## Ta2AlC (R3m), (11-20) surface, 9.2 Å film
r2SCAN meta-GGA results
surface energy γ: 3.0 J/m2

## Sc3Se2Si(100) (Immm), 7.6 Å film
DFT-LDA results
remark: doubtful: it includes the strain energy of another functional's geometry
surface energy γ: 1.4 J/m2

## AgBPdPt(11-20) (R3m), 9.2 Å film
BLYP results
remark: doubtful: it includes the strain energy of another functional's geometry
surface energy γ: 1.0 J/m2

## Al2Co3Ti(110) (P4/mmm), 4.1 Å film
DFT (PBEsol) results
surface energy γ: 2.2 J/m2

## Co2Hf2In(100) (P4/mbm), 10.6 Å film
PET-OMat-S (machine-learned potential) results
surface energy γ: 1.6 J/m2

## AgBaBiTe3(010) (P2_1/m), 6.8 Å film
HSE06 hybrid DFT results
surface energy γ: 0.4 J/m2

## Sr2Ag2ZrS5 (C2/m), (010) surface, 3.9 Å film
DFT (PBEsol) results
surface energy γ: 0.5 J/m2

## YAlSi2 (P-3m1), (10-11) surface, 16.9 Å film
r2SCAN meta-GGA results
surface energy γ: 1.4 J/m2